Calculated properties

Crystal; Space group; Functional; Mean distance d_avg of the 6 nearest atoms from the Y site [angstrom]
beta-yttrium disilicate; #12; DFT (PBE); 2.284
Sc4Y3N7; Cm; DFT (PBEsol); 2.358
scandium yttrium nitride (Sc4YN5); #12; DFT (PBE); 2.364
Y3InAlN5; Cm; r2SCAN meta-GGA; 2.410